bare W(110) against amorphous Si3N4 having 4.3 NH2 and 4.3 NH sites per nm², initial uptake of tetrakis(ethylmethylamido)hafnium after the inhibitor butanal (100 Pa; a full layer wherever it stays), 10 Pa precursor partial pressure
functional: transition-state theory on r2SCAN+rVV10 (no better than guessing on published processes)
remark: this method missed its lab check on sticking probabilities; first steps on ideal surfaces, not a film's selectivity; one patch of a glass that a learned potential made; the slab has a lower form; this approach missed its lab check on selectivity; uptake on W(110) may be too high
decadic logarithm of the uptake rate ratio r(W(110))/r(Si3N4) at 150 °C: -24.8
decadic logarithm of the uptake rate ratio r(W(110))/r(Si3N4) at 250 °C: -20.7
decadic logarithm of the uptake rate ratio r(W(110))/r(Si3N4) at 350 °C: -17.7